* Ta2WMoSi8 [Cmm2]: PBE density of states within about 0.4 eV of the Fermi level 0.246 states/eV per atom
* rhombohedral HfGeO₄ (hafnium germanate) [R-3m]: r2SCAN mean electron effective mass 0.41 electron masses
* orthorhombic Ni₈PdFe₂Mn [Pmmm]: LDA net magnetic moment 1.14 μB per atom
* W3MoS2Se6 [P3m1]: PBE+D3(BJ) (remark: doubtful) mean electron effective mass 0.72 electron masses
* cubic Pb₂SrBaO₆ [Fm-3m]: PBEsol volume 15.5 Å³ per atom
* CuAu-ordered GaAs₀.₅Sb₀.₅, 67% unlike-species pairs, Pm ordering: PET-MAD-S 1.6 (machine-learned potential) energy relative to the R3m order -3.992 meV/atom
* monoclinic Pt₄MoNbSi₆ [Pm], ε_[010] = -1.5%, uniaxial: PBEsol lattice constant a 5.495 Å, lattice constant b 3.478 Å, lattice constant c 9.245 Å, density 10.69 g/cm³, mean distance to the nearest neighbour 2.441 Å, shortest distance from Si to its first shell of neighbours 2.394 Å
* GaInNSb [P3m1], at 1 GPa: rVV10 lattice constant a 3.296 Å, lattice constant c 26.37 Å, density 6.431 g/cm³, mean distance to the nearest neighbour 2.441 Å, shortest distance from Sb to its first shell of neighbours 2.739 Å, longest distance from Sb to its first shell of neighbours 3.726 Å